Calculations on one impact of a neutral 25 eV Ar atom on α-cristobalite SiO2(101) with 4.9 single silanols per nm² (incident along the normal, on a line that passes 0.60 Å from H 0.1 Å above the top and 1.31 Å from O 0.3 Å below the top, slab at 0 K, depths below the host's highest atom, negative above it) with r2SCAN molecular dynamics (remark: the total energy wasn't well conserved; one trajectory, not a mean) yield a kinetic energy (KE) of the substrate atoms at a simulation time of 33.9 fs of 7.93 eV, a kinetic energy (KE) of the substrate atoms at a simulation time of 42.4 fs of 8.10 eV, a kinetic energy (KE) of the substrate atoms at a simulation time of 63.4 fs of 6.44 eV, a kinetic energy (KE) of the substrate atoms at a simulation time of 94.3 fs of 9.09 eV, a kinetic energy (KE) of the substrate atoms at a simulation time of 137.4 fs of 9.82 eV and a kinetic energy (KE) of the substrate atoms at a simulation time of 218 fs of 7.26 eV.

With r2SCAN molecular dynamics, we obtain for one impact of a neutral 35 eV Ar atom on initially clean buckled-dimer Si(100)-p(2×2) with 10.2 Cl atoms added per nm² (incident at 0° to the surface normal, trajectory 1.55 Å and 1.81 Å from two Cl atoms at 0.7 Å and 1.9 Å below the top respectively, 0 K slab, depth zero at the host's highest atom and increasing inward) (remark: one trajectory, not a mean) a kinetic energy (KE) of the substrate atoms at a simulation time of 690.3 fs of 5.99 eV.